DFT results

[r²SCAN] Al2GaTi [P4/mmm], spin-orbit: if heavy: line resistivity at 8 nm linewidth and 300 K (square cross-section, r2SCAN with any spin-orbit coupling correction) = 25.3 μΩ·cm
[r2SCAN+U, with HSE06's ε∞] lithium nickel silicate [Pmn2_1]: maximum electromechanical coupling coefficient k_t² = 12.5 %, piezoelectric voltage coefficient g33 along the direction of its maximum = 143.8 mV m/N, maximum piezoelectric energy-harvesting FOM (e31,f)²/(ε_0ε_r) = 17.1 GPa, max. thickness-shear k² = 13.6 %